Simulation summary

* CsRb₂Au₃Bi₂ (space group R-3m): DFT-PBEsol (remark: doubtful) mean high-frequency relative permittivity 10.79, direction-averaged n(0) 3.285
* MgCdTe₂ (space group Pmc2₁): DFT-r2SCAN mean high-frequency relative permittivity 5.973, direction-averaged n(0) 2.444
* Ba₃SiSe₂S₂O (space group Cm): DFT-PBEsol mean high-frequency relative permittivity 5.076, direction-averaged n(0) 2.253
* Ag₂AsOF₅ (space group Imm2): SG4 mean high-frequency relative permittivity 2.500, direction-averaged n(0) 1.581
* Ba₂Y₂O₅ (space group C2/m), -1.5% [100] uniaxial strain: r2SCAN+D3(BJ)-ATM mean high-frequency relative permittivity 3.923, direction-averaged n(0) 1.981
* Na₂AlGaTe₄ (space group I-42m): DFT-r2SCAN (remark: doubtful) mean high-frequency relative permittivity 7.157, direction-averaged n(0) 2.675
* YInF4 (space group C2/c): DFT-PBEsol mean high-frequency relative permittivity 2.938, direction-averaged n(0) 1.714
* B₇N₅P₂ (space group I-4m2): DFT-PBEsol (remark: doubtful) mean high-frequency relative permittivity 8.277, average κL at 300 K 184.4 W m-1 K-1, in-plane (⊥ c) lattice thermal conductivity at 300 K 224.5 W m-1 K-1, average κL at 300 K (isotopically pure) 207.2 W m-1 K-1, direction-averaged n(0) 2.877